crystal & method & remark & reaction enthalpy at 298 K [kJ mol⁻¹] \\
\hline
the gas-phase reaction RhCl(PF3)2 → Rh(PF3)2 + Cl & r²SCAN+rVV10//PBE0-D3(BJ) & not checked against measurements & 379.0 \\